Calculated properties

reaction MoO2Cl2(g) + 4 BH3(g) → Mo(s) + 2 BH2Cl(g) + 2 BH2OH(g) + H2(g) by ωB97M-V with measured sublimation enthalpies (remark: this method missed its lab check) → ΔH_rxn(298 K) -5.75 eV
reaction Ru(CH2CHCH2)2(cod)(g) + 14 HCOOH(g) → Ru(s) + 28 CO(g) + 25 H2(g), cod: 1,5-cyclooctadiene by CCSD(T) with measured sublimation enthalpies → ΔH_rxn(298 K) 20.04 eV